Simulation summary

PET-OMat-S (machine-learned potential) gives the In_Mn defect (12-fold site) in ε-Mn₄N (1 in 32) a substitution energy E_sub of 0.18 eV.

HSE06 predicts that the Cl_Se defect (next to 3 Ba and 3 La) in BaLa₂Se₃ [P3̄m1, no. 164] (1 in 12) has a substitution energy E_sub of 0.79 eV.

PBEsol gives Cd substituting for Sn in RhSn2 [I4/mcm] (1 in 16) (remark: doubtful) a substitution energy E_sub of 0.45 eV.

r2SCAN gives the N_O defect (2-fold site) in UH₂O₄ [Cmce, no. 64] (1 in 24) a substitution energy E_sub of 5.50 eV.

PBEsol predicts that Ni substituting for Cr in NaCrSe2 [P-3m1] (1 in 9) has a substitution energy E_sub of 1.36 eV.

PBEsol gives Sb substituting for Mo in WMoS2Te2 [R3m] (1 in 4) (remark: doubtful: it includes the strain energy of another functional's geometry) a substitution energy E_sub of 3.86 eV.

HSE06 predicts that the Ir_Zn defect in Ti₂ZnN [P6₃/mmc, no. 194] (1 in 8) has a substitution energy E_sub of -0.53 eV.

WC gives the In_Ga defect (4-fold site) in Ga₄AlN₃P₂ [C2, no. 5] (1 in 12) (remark: doubtful: it includes the strain energy of another functional's geometry) a substitution energy E_sub of 1.03 eV.

r2SCAN gives Pt substituting for Cu (site 3 of 3) in Y2Cu4SnGe3 [C222] (1 in 12) a substitution energy E_sub of -1.18 eV.

r²SCAN+SOC predicts that the Sn_Ge defect in V₇Ge [Pm3̄, no. 200] (1 in 4) (remark: doubtful: it includes the strain energy of another functional's geometry) has a substitution energy E_sub of 1.25 eV.

r2SCAN gives the Ti_Hf defect in ordered Hf₀.₅Zr₀.₅O₂ [I4₁md, no. 109] (1 in 4) a substitution energy E_sub of 1.57 eV.

r2SCAN gives Cd substituting for Bi in MgCu4Bi [F-43m] (1 in 4) (remark: doubtful) a substitution energy E_sub of -1.10 eV.

SCAN+rVV10 predicts that the In_Si defect in A15 Mo₃Si (1 in 8) (remark: doubtful: it includes the strain energy of another functional's geometry) has a substitution energy E_sub of 1.85 eV.

BEEF-vdW predicts that Se substituting for O (next to 2 Cu) in Sr2CuO3 [Immm] (1 in 15) (remark: doubtful: it includes the strain energy of another functional's geometry) has a substitution energy E_sub of 3.70 eV.

HSE06 predicts that the Ag_Zn defect (site 2 of 3) in Ba₂Au₃Zn₄Sn [C222, no. 21] (1 in 12) has a substitution energy E_sub of 0.31 eV.

rVV10 gives the Sn_In defect (site 2 of 3) in InTe [C2/m, no. 12] (1 in 18) (remark: doubtful) a substitution energy E_sub of 0.48 eV.

PET-OMat-S (machine-learned potential) predicts that the In_Mo defect (site 3 of 3) in WMo₃Se₄Te₄ [Pmm2, no. 25] (1 in 6) (remark: doubtful: it includes the strain energy of another functional's geometry) has a substitution energy E_sub of 3.13 eV.

r²SCAN+D3(BJ) gives the P_Si defect in ordered Ge₀.₉Si₀.₁ [I4̄, no. 82] (1 in 4) (remark: doubtful: it includes the strain energy of another functional's geometry) a substitution energy E_sub of 0.43 eV.

r2SCAN predicts that the Al_Sn defect (site 2 of 2) in Sn₃Sb₂Se₆ [P3̄1m, no. 162] (1 in 9) has a substitution energy E_sub of -0.33 eV.

vdW-DF-cx predicts that the W_Cr defect (site 1 of 2) in Cr₃C₂ [Cmcm, no. 63] (1 in 18) (remark: doubtful: it includes the strain energy of another functional's geometry) has a substitution energy E_sub of 0.88 eV.

rVV10 predicts that the Ru_Ta defect (13-fold site) in Ta₂Se [P4/nmm, no. 129] (1 in 16) has a substitution energy E_sub of 0.31 eV.

rev-vdW-DF2 predicts that the As_S defect (site 1 of 3) in TiPt₄S₃Se₇ [P3m1, no. 156] (1 in 9) (remark: doubtful: it includes the strain energy of another functional's geometry) has a substitution energy E_sub of 0.61 eV.

PET-OMAD-S (machine-learned potential) predicts that the Ti_Sn defect (site 1 of 2) in SnS₂ [R3̄m, no. 166] (1 in 12) (remark: doubtful: it includes the strain energy of another functional's geometry) has a substitution energy E_sub of -2.18 eV.

vdW-DF predicts that Ca substituting for K in K2CuNiF6 [I4/mmm] (1 in 6) (remark: doubtful: it includes the strain energy of another functional's geometry) has a substitution energy E_sub of -2.98 eV.